r²SCAN gives elpasolite K$_2$NaCuF$_6$ (remark: without LO-TO splitting) a top optical phonon of 531 cm⁻¹.

PBEsol predicts that AgGaSiSe$_4$ in I$\bar{4}$ (remark: without LO-TO splitting) has a top optical phonon of 409 cm⁻¹.

rev-vdW-DF2 predicts that PdTaNbS$_4$Se$_2$ in Cm has an energy of formation of -0.9 eV per atom.

r²SCAN+D4 predicts that PoAlGaTe$_4$ in I$\bar{4}$ has a static permittivity of 17.

LDA gives L10 VRh a density of states within about 0.2 eV of the Fermi level of 1.058 states/eV per atom and a mean Fermi velocity of 4.570 10⁵ m/s.

MACE-MPA-0+D3(BJ) (machine-learned potential) predicts that HfOHI in R$\bar{3}$m has a volume of 15 Å³ per atom.

PET-MAD-S 1.6 (machine-learned potential) predicts that BaScLiSSe2 in Cmcm (-1% biaxial strain in the (100) plane) has an energy relative to the unstrained cell of 1.668 meV/atom and a mean in-plane stress, positive in tension of -1.118 GPa.

r²SCAN gives LaAuGa$_2$ in R$\bar{3}$m ((0001) in-plane biaxial strain of +3%, no out-of-plane cell relaxation) a density of states within about 0.2 eV of the Fermi level of 0.416 states/eV per atom, a mean Fermi velocity of 6.164 10⁵ m/s, an energy relative to the unstrained cell of 25.79 meV/atom and a mean in-plane stress, positive in tension of 5.818 GPa.

HSE06 predicts that W2GaC in R3m has a volume of 13 Å³ per atom.

LC-ωPBE gives NiP$_2$O$_6$ in C2/m (using the NiV$_2$O$_6$ cell parameters) a calculated band gap of 8.2 eV.

r²SCAN gives Y$_2$Ni$_4$Si$_2$AsP in Amm2 a density of states within about 0.4 eV of the Fermi level of 0.477 states/eV per atom, a highest zone-centre vibration of the computed cell of 388.5 cm⁻¹ and an energy of mixing from YNi2SiP and YNi2SiAs in the I4mm structure of -0.070 meV/atom.

PBEsol gives VMn$_3$ in Pm$\bar{3}$m a volume of 11 Å³ per atom.